First-principles data

## ZrO2(-111) (monoclinic phase, bare surface), reaction Zr(OiPr)3* + iPrOH(g) → Zr(OiPr)4* + H* (on O) at a top Zr atom (originally bonded to 6 O), 1.33 nm² cell
r2SCAN+rVV10 results
remark: not checked against measurements; a state may be metastable; crowded by its periodic images; the last uptake includes an O atom's return to its site
reaction energy of ligand uptake: -0.84 eV

## (101)-oriented alpha-cristobalite SiO2 with a silanol number of 4.9 OH/nm2 (all single silanols), reaction O-SiH2(NMe2)* + H2O → O-SiH2(OH)* + HNMe2 (co-reactant's ligand exchange; following O-H* + SiH2(NMe2)2 → O-SiH2(NMe2)* + HNMe2; the grafted Si is bonded to one O of the surface), 1.63 nm² cell
transition-state theory on RPBE//r2SCAN+rVV10 results
remark: r2SCAN+rVV10 missed its lab check on barriers
log10(k/s⁻¹) from the adsorbed state at 300 °C: 4.3
log10(k/s⁻¹) from the adsorbed state at 400 °C: 5.3

## F_N in an amorphous HfO2/amorphous SiO2 stack between TiN(001) electrodes with 1.7 excess O per nm², in the electrode's outer plane at interface 1 (with the amorphous HfO2), at a site bonded to 5 Ti, 8.6×10¹³ per cm²
HSE results
remark: one site in one model; only its sign was checked against measurements
Δφbn (positive if EWF rises): -0.09 eV

## the gas-phase protolysis Ni(CH2CHCH2)Cp + CH3C(O)OH → Ni(CH2CHCH2)(CH3C(O)O) + CpH
transition-state theory with Eckart tunneling on r2SCAN-D4//ωB97X-D3(BJ) results
remark: the same calculation in ωB97M-V missed its lab check on rates; part of the path wasn't followed, so the barrier may be higher
log10 of the high-pressure-limit rate constant (cm³ molecule⁻¹ s⁻¹) at 100 °C: -21.3
log10 of the high-pressure-limit rate constant (cm³ molecule⁻¹ s⁻¹) at 200 °C: -20.0
log10 of the high-pressure-limit rate constant (cm³ molecule⁻¹ s⁻¹) at 300 °C: -19.1
log10 of the high-pressure-limit rate constant (cm³ molecule⁻¹ s⁻¹) at 400 °C: -18.5

## m-HfO2, W_Hf-Sc_Hf, charge +2, spin 1/2, about C1 symmetry, nucleus: O with 3 Hf at 2.03 to 2.16 Å, 2.75 Å from the atom with the most spin
PBEsol on HSE06 geometries results
¹⁷O hyperfine coupling (Axx + Ayy + Azz)/3: -5.05 MHz
¹⁷O dipolar hyperfine coupling T (A∥ = a_iso + 2T): -13.6 MHz
nuclear quadrupole coupling constant of ¹⁷O: -1.41 MHz
Voronoi atomic spin population ρ: 0.087 electrons

## reaction Co(acac)2(g) → Co(s) + 9/2 C(s) + 2 CO2(g) + 7/2 CH4(g), acac: acetylacetonate
optB88-vdW//rev-vdW-DF2 results
remark: this method missed its lab check, putting depositions too far uphill
ΔE_rxn (electronic): -2.88 eV
reaction Gibbs energy at 200 °C with all gaseous species at partial pressures of 1 bar: -5.96 eV
reaction Gibbs energy at 300 °C with all gaseous species at partial pressures of 1 bar: -6.53 eV
reaction Gibbs energy at 400 °C with all gaseous species at partial pressures of 1 bar: -7.10 eV

## Au(001) top electrode / P4mm BaTiO3(001) / SrO-terminated SrRuO3(001) bottom electrode stack under short-circuit conditions, 17 cation planes thick, ending in TiO2, cubic perovskite SrRuO3 and fcc Au strained to fit the film, abrupt single-domain model, polarized away from the top interface
r2SCAN+rVV10 results
remark: not checked against measurements; a band edge is near the Fermi level in r2SCAN+rVV10, so carriers may spill into the film
zero-field polarization Pz of the local structure in the middle of the film: 33.4 μC cm⁻²

## gaseous Hf(CF3)(NMe2)3, name: tris(dimethylamido)(trifluoromethyl)hafnium
ωB97X-D3(BJ) results
Hf Hirshfeld charge: 0.66 e
CF3 Hirshfeld charge: -0.33 e
stockholder (Hirshfeld) charge on each dimethylamido ligand: -0.11 e

## CH4 adsorbed on bare α-Al2O3(1-102), coverage 0.82 per nm², intact
rev-vdW-DF2//r2SCAN+rVV10 results
adsorption energy E_ads (negative = exothermic): -0.24 eV

## WO3 (P21/c), N on O's site, on the 4e site with 2 W neighbours at a mean 1.97 Å, with the pure elements as reservoirs
r2SCAN with HSE06 band edges + a polaron self-interaction correction results
remark: not checked against measurements
ΔHf (EF = E_VBM + Eg/2): 2.87 eV
most stable charge state with the Fermi level at midgap: 4 e

## an O vacancy near the interface of SiO2 on the polar faces of 4H-SiC, 5.2 Å into the amorphous SiO2 from interface 1, the Si face, (0001), of 4H-SiC against SiO2, total charge +1, reaction: Si-H-Si → Si-Si + H on a nearby anion
HSE06 + transition-state theory with a kT/h prefactor results
remark: one path at one site in one model; the products have a lower arrangement; not checked against measurements
base-10 logarithm of the reverse rate constant (s⁻¹) including zero-point energy at 125 °C: -3.8
base-10 logarithm of the reverse rate constant (s⁻¹) including zero-point energy at 400 °C: 3.2

## interstitial H in amorphous In-Sn-Zn-O with an In:Sn:Zn atomic ratio of 4:1:1, 150-atom sample no. 4
r²SCAN results
remark: a learned potential made the glass; not checked against measurements; the RPA puts such levels lower in energy; the trap may ionise in a larger cell
CTL (+1/-1) depth from the CBM, most stable site at each charge: -1.14 eV

## vitreous MgSiO3, one N2 molecule, at one cell's bottleneck, in a ring of 3 Mg, 3 Si and 6 O atoms, centred 1.32 Å from the nearest atom of the undisturbed glass, closest contact N to Mg 2.33 Å
PBE0-D3(BJ) on r2SCAN+rVV10 geometries results
remark: not checked against measurements; a learned potential made the glass; bonds of the glass change; a lower path may be missing; the top is approximate, as no saddle converged
activation energy of permeability (peak of the lowest-barrier path across the glass, gas-phase reference): 3.33 eV
activation energy for diffusion, from the most stable site to the top of the easiest path through the glass: 3.28 eV

## gaseous ZnEt(NH2), name: amido(ethyl)zinc
G0W0@ωB97X-D3(BJ)//ωB97X-D3(BJ) results
remark: not checked against measurements
binding energy of occupied level 2 counted down from the HOMO, degenerate levels counted once: 9.9 eV
binding energy of occupied level 3 counted down from the HOMO, degenerate levels counted once: 12.4 eV
binding energy of occupied level 4 counted down from the HOMO, degenerate levels counted once: 12.6 eV
binding energy of occupied level 5 counted down from the HOMO, degenerate levels counted once: 12.7 eV
binding energy of occupied level 6 counted down from the HOMO, degenerate levels counted once: 14.4 eV
binding energy of occupied level 7 counted down from the HOMO, degenerate levels counted once: 14.9 eV

## the gas-phase protolysis TaBr5 + H2O2 → Ta(OOH)Br4 + HBr
transition-state theory with Eckart tunneling on PW6B95-D3(BJ)//ωB97X-D3(BJ) results
remark: the same calculation in ωB97M-V missed its lab check on rates
log10 of the high-pressure-limit rate constant (cm³ molecule⁻¹ s⁻¹) at 100 °C: -16.7
log10 of the high-pressure-limit rate constant (cm³ molecule⁻¹ s⁻¹) at 200 °C: -16.2
log10 of the high-pressure-limit rate constant (cm³ molecule⁻¹ s⁻¹) at 300 °C: -15.8
log10 of the high-pressure-limit rate constant (cm³ molecule⁻¹ s⁻¹) at 400 °C: -15.5

## H2O2 on GaN(0001), top Ga atoms three-quarters OH-terminated and one-quarter H2O-terminated, coverage 0.95 per nm², intact
r2SCAN+rVV10 results
remark: the slab has an unscreened polarization field; the surface is metastable, as it has a lower form; at best metastable, as a reacted form is lower in r2SCAN+rVV10
length of the shortest O-H···O H-bond, measured from the surface H atom to the acceptor: 1.39 Å
largest O-H bond length change, adsorbed minus free molecule: 0.052 Å
largest O-O bond length change upon adsorption: 0.001 Å

## the gas-phase dissociation SbH(iPr)2 → Sb(iPr)2 + H
B2GP-PLYP-D3(BJ)//ωB97X-D3(BJ) results
remark: not checked against measurements
bond strength (BDE, 0 K): 2.75 eV

## initially bare Ge(100), with buckled dimers (p(2×2)), then modified (added Cl: 3.1 per nm²), recoil ejection of Cl from the surface, kick along the outward normal to the Cl atom, which has 1 Cl-Ge bond to the surface and is outermost, 1.28 nm² cell at 0 K
HSE06 on r2SCAN geometries results
remark: the same calculation in r2SCAN missed its lab check on differences between elements' cohesive energies
unrelaxed removal energy of neutral Cl (all atoms fixed): 3.58 eV

## a-Si:H (10% H, H12Si108 cell), reaction Si-Si + HCl → Si-Cl + H-Si of one molecule with one Si-Si bond, lowest found in a search over such bonds
PBE0-D3(BJ) on r2SCAN+rVV10 geometries results
remark: the same calculation in r2SCAN+rVV10 missed its lab check on reaction energies; a learned potential made the glass; some cells of the glass have a lower form
energy of the product minus that of the free molecule plus the empty glass: -1.94 eV

## substitutional fluorine impurity (F_O) in an amorphous oxide of Ga and Zn in the atomic ratio 2:1, at an O site originally bonded to Ga at 1.82 Å, Ga at 1.95 Å, Zn at 1.98 Å, Fermi level at the conduction band minimum, against ½F2 and ½O2
HSE results
remark: a learned potential made the glass; not checked against measurements; one site in one model
formation energy in charge state +1: -0.12 eV

## wurtzite AlN, Hf_Al-Ca_Al, charge +1, spin 1/2, about C1 symmetry, nucleus: Ca with 5 N at 2.16 to 2.76 Å, part of the defect, 2.19 Å from the atom with the most spin
HSE results
remark: the sign means little, as η is near 1
⁴³Ca quadrupolar coupling constant CQ: 2.97 MHz
quadrupole asymmetry parameter: 0.97

## amorphous Al2O3 on amorphous SiO2, O atom (bonded to 1 H at 0.99 Å and 2 Al at 1.82 to 1.83 Å; bonded to the added H; 4.6 Å into the amorphous Al2O3 from the interface) at an O vacancy with added 2 H (charge +2; 3.0 Å into the amorphous Al2O3 from the interface) in a stack
HSE results
remark: one small model of the interface
IAO partial charge on O in the ground state: -0.78 e

## SiH/Rh(100), 1.16 nm² cell
RPBE//rev-vdW-DF2 results
adlayer formation energy per adsorbate at 0.9/nm², with gaseous SiH4 and H2 as reference states: -2.11 eV
adlayer formation energy per adsorbate at 5.2/nm², with gaseous SiH4 and H2 as reference states: -2.18 eV
adlayer formation energy per adsorbate at 7.7/nm², with gaseous SiH4 and H2 as reference states: -2.15 eV
adlayer formation energy per adsorbate at 10.3/nm², with gaseous SiH4 and H2 as reference states: -1.97 eV
adlayer formation energy per adsorbate at 12.0/nm², with gaseous SiH4 and H2 as reference states: -1.76 eV
adlayer formation energy per adsorbate at 13.8/nm², with gaseous SiH4 and H2 as reference states: -1.54 eV

## amorphous ternary oxide containing gallium and zinc in a mole ratio of 1 to 2, O atom (bonded to 1 Ga and 2 Zn at 1.81 to 2.00 Å), defect-free, quenched sample 5
LAK on r2SCAN geometries results
remark: such values missed their lab check; a learned potential made the glass; the sign means little, as η is near 1
¹⁷O QCC (C_Q): 4.44 MHz

## bare W(110), O atom (bonded to C; one of 3 alike) of intact adsorbed W(CO)6, coverage 0.88 per nm²
r2SCAN ΔSCF on r2SCAN+rVV10 geometries results
remark: its lab check passed, but had no case like this; partly dissociated, with a bond stretched by over 18%; at best metastable, as a reacted form is lower; a charge-transfer final state, so the main line may lie higher
O 1s core-level binding energy relative to EF (calibrated against one experimental peak): 532.59 eV

## Mo(110) with no preadsorbed species, band of the antisymmetric Mo-C stretch of C bonded to Co, three Mo and O (mixed with the Co-C stretch of C bonded to Co, three Mo and O; the lower in wavenumber of 2 such; one mode per cell) at the reacting site after the step CoCp(CO)2 → Co(C5H5)(CO)* + CO*, 1.1 nm² cell
r2SCAN+rVV10 results
remark: the product may have lower forms
avg. bond length (stretching bonds): 2.235 Å
Cartesian force constant of the bonded pair projected onto the bond axis: 3.9 eV/Å²
band composition (share of the assigned motion): 44 %

## O interstitial in amorphous In-Ga-O (In:Ga = 3:1), at a site where it rests at charge 0 as a peroxide ion, with O bonded to In at 2.09 Å, In at 2.23 Å, and O bonded to In at 2.20 Å, In at 2.22 Å
HSE results
remark: a learned potential made the glass; not checked against measurements, and a related check on crystals missed; a single hole may be bound too weakly; one site in one model
effective U parameter (correlation energy): -0.96 eV

## cubic GaP, H_i-S_P, charge 0, atom: Ga with 1 H at 1.62 Å and 3 P at 2.33 Å, 1.6 Å from the defect
PBEsol ΔSCF on r2SCAN geometries results
remark: such values missed their lab check, which had only other elements; one k-point can split like atoms by about 0.3 eV
Ga 2p core-level shift (CLS) referenced to the ideal bulk crystal: -0.40 eV

## zircon-type ZrSiO4, V_Si-V_O, charge -3, spin 1/2, about Cs symmetry, nucleus: Zr with 7 O at 2.14 to 2.30 Å, with the most spin
HSE results
remark: hardly checked against measurements for such a metal; much of the isotropic part may be the PAW potential's error; the isotropic part is numerically unsure by about 3 MHz; the orbital term is left out, and may be large; the isotropic part lacks core polarization
smallest-magnitude principal value of the ⁹¹Zr hyperfine tensor: -44.2 MHz
A(⁹¹Zr) principal value (middle in magnitude): -75.0 MHz
⁹¹Zr principal hyperfine coupling constant of largest magnitude: -120 MHz

## C diffusion along the Σ13 (510)[001] symmetric tilt grain boundary in fcc Cu
RPBE results
remark: the same calculation in r2SCAN missed its lab check
E(substitutional C) − E(most stable C state there): 0.63 eV
relative energy of interstitial C, referenced to the most stable C state there: 0.00 eV

## the reaction CO2* → CO* + O* on Ir(111) precovered with 3.9 CO per nm², 1.03 nm² cell
optB88-vdW//rev-vdW-DF2 results
remark: the same calculation in rev-vdW-DF2 missed its lab check on clean surfaces' barriers
reaction barrier measured from the adsorbed reactant: 0.84 eV
Ea,rev (from separately adsorbed products): 1.29 eV
apparent activation energy relative to the gas-phase reactant: 0.58 eV
change in apparent activation energy relative to the clean surface, both measured from the gas phase: 0.25 eV

## amorphous InGaZnO_x (In/Ga/Zn molar ratio 2/1/1), H atom (of a hydroxyl; nearest O at 0.982 and 1.80 Å; its O has In at 2.08 Å (which has 6 O), In at 2.29 Å (6 O), In at 2.51 Å (7 O)) at interstitial H (charge +1; as a hydroxyl; nearest metals Zn at 2.5 Å, In at 2.5 Å, Ga at 2.7 Å, In at 2.7 Å and In at 2.9 Å)
HSE06 on r2SCAN geometries results
remark: such values missed their lab check, which had only other elements; a learned potential made the glass; includes a lasting rearrangement of the glass
²H quadrupole coupling constant C_Q: 0.239 MHz
η (EFG): 0.08